Formula, Method, Remark, Result
TaGe2 in contact with BAs(110), DFT (r2SCAN), -, specific interface energy γi 1.47 J/m²
Al2O3(0001) (corundum structure)–Mo(110) interface, r²SCAN+rVV10, this method failed a lab check: a work of adhesion's change between two substrates, work of interfacial separation per unit area 1.42 J/m²; Wad (capped at 2γ_metal) 1.42 J/m²; θc 125 deg